Q: What does HSE06 hybrid DFT give for Ba2CaCdTi2Se8 (#6)?
A: The theoretical VBM–CBM gap is 2.15 eV.

Task: estimate the TM result for Ba2LiAg3In2Ge2 (Pmm2).
Answer: theoretical VBM–CBM gap 0.00 eV